Calculated properties

When rhombohedral NaScO2(0001) grown on orthorhombic YFeO3(110) is calculated with r2SCAN+rVV10, the work of separation is 1.47 J/m², the shortest distance across is 2.22 Å and the interface dipole is -4.97 eV.
When hexagonal Ru(0001) grown on cubic Laves phase ZrW2(111) is calculated with r2SCAN+rVV10, the work of separation is 5.96 J/m², the shortest distance across is 2.65 Å and the contact potential is 0.0796 eV.
When rhombohedral AgScO2(01-12) grown on monoclinic Y2SiO5(10-1) is calculated with r2SCAN+rVV10, the work of separation is 1.11 J/m², the shortest distance across is 2.15 Å and the interface dipole is -0.735 eV.
We ran r2SCAN+rVV10 on cubic BAs(110) grown on orthorhombic Si2CN4(100) and found that its work of separation is 1.27 J/m², its shortest distance across is 1.56 Å and its interface dipole is 0.373 eV.
We ran r2SCAN+rVV10 on rhombohedral InSe(0001) grown on hexagonal MoS2(0001) and found that its work of separation is 0.244 J/m², its shortest distance across is 3.38 Å and its interface dipole is 0.0323 eV.
We ran r2SCAN+rVV10 on tetragonal ZrO2(001) grown on scheelite-type ZrGeO4(001) and found that its work of separation is 2.90 J/m², its shortest distance across is 2.15 Å and its interface dipole is 0.402 eV.
We ran r2SCAN+rVV10 on the Pb(111)–TiC(001) interface and found that its work of separation is 1.06 J/m², its work of adhesion (at most twice the metal's surface energy) is 0.931 J/m², its contact angle is 0 degrees and its spacing is 2.53 Å.
We ran r2SCAN+rVV10 on R-3m CuAlO2(11-20) on P42/mnm TiO2(100) and found that its work of separation is 1.35 J/m², its shortest distance across is 1.74 Å and its interface dipole is -1.22 eV.